- CuBeInS3 (Cc): HSE06, on the structure from r2SCAN, of the electrons alone, at long wavelengths HSE06 refractive index 2.476, birefringence at the HSE06 level 0.019
- B2 Be1 C2 (Cc): HSE06, on the structure from r2SCAN, of the electrons alone, at long wavelengths HSE06 refractive index 2.628, birefringence at the HSE06 level 0.384
- Be2 N2 Zn1 (Amm2): HSE06, on the structure from HSE06, of the electrons alone HSE06 refractive index 2.187, birefringence at the HSE06 level 0.102
- chalcopyrite AgGaS2 (I-42d): HSE06, on the structure from HSEsol, of the electrons alone, at long wavelengths HSE06 refractive index 2.407, birefringence at the HSE06 level 0.049; vs lab value: refractive index = 2.32 (chalcopyrite), size of the birefringence = 0.054 (at 10600 nm)
- Na2HgO2 (I4/mmm): HSE06, on the structure from r2SCAN, of the electrons alone HSE06 refractive index 1.805, birefringence at the HSE06 level 0.182
- Cs1 F6 Pd1 Tl1 (F-43m): HSE06, on the structure from r2SCAN+rVV10, of the electrons alone HSE06 refractive index 1.609, birefringence at the HSE06 level 0.000
- AsCl5 (R3m): HSE06, on the structure from r2SCAN+D4, of the electrons alone, at long wavelengths HSE06 refractive index 2.117, birefringence at the HSE06 level 0.311